r2SCAN+rVV10 gives Si₂H₆ at the clean hexagonal La₂O₃(0001) surface (adsorbed as the whole molecule, 0.83 per square nanometre) (remark: not checked against measurements; at best metastable, as a reacted form is lower in r2SCAN+rVV10) an adsorption energy (negative if bound) of -0.72 eV.